First-principles data

crystal & space group & functional & density of states at the Fermi level [states/eV per atom] & mean Fermi velocity [10⁵ m/s] \\
\hline
Ga$_{2}$ZnNi & No. 164 & DFT (PBEsol) & 0.498 & 8.056 \\